DFT results

PBEsol gives Na2ScO6I (R-3) an ε_s of 22.